Simulation summary

Within mBEEF, Sc₉Al₃N₂ in P3̄m1, #164 is found to have a near-Fermi-level density of states (DOS, window half-width ≈ 0.4 eV) of 0.770 states/eV per atom.
Within hybrid DFT (HSE06), a neutral O interstitial defect (Oᵢ) in Mo₄P₃As₅ in Cm, #8 (36-atom cell) is found to have a near-Fermi-level density of states (DOS, window half-width ≈ 0.4 eV) of 0.207 states/eV per atom.
Within hybrid DFT (HSE06), a neutral vacancy on the Mg sublattice (VMg) in MgLaScIn in F4̄3m, #216 (32-atom cell) is found to have a near-Fermi-level density of states (DOS, window half-width ≈ 0.4 eV) of 0.598 states/eV per atom.
Within hybrid DFT (HSE06), a P-for-C substitution (PC) (site 2 of 8) in Ta₅Ti₃C₈ in R3m, #160 (4.17% P) is found to have a near-Fermi-level density of states (DOS, window half-width ≈ 0.4 eV) of 0.240 states/eV per atom.
Within DFT-LDA, C substituting for S in Zr3N2S in P63/mmc (1 in 6) is found to have a near-Fermi-level density of states (DOS, window half-width ≈ 0.4 eV) of 0.364 states/eV per atom.
Within BLYP, Pd2Sn in Pnma is found to have a near-Fermi-level density of states (DOS, window half-width ≈ 0.4 eV) of 0.358 states/eV per atom.
Within hybrid DFT (HSE06), a Mg-for-Si substitution (MgSi) in α-diplatinum silicide (1 in 8) (remark: doubtful) is found to have a near-Fermi-level density of states (DOS, window half-width ≈ 0.4 eV) of 0.231 states/eV per atom.
Within HISS, FeCoNi₂Pt₄ in I4/mmm, #139 is found to have a near-Fermi-level density of states (DOS, window half-width ≈ 0.4 eV) of 0.283 states/eV per atom, a DOS spin polarization near E_F of -44.05 % and a maximum site-projected spin moment of 3.820 Bohr magnetons.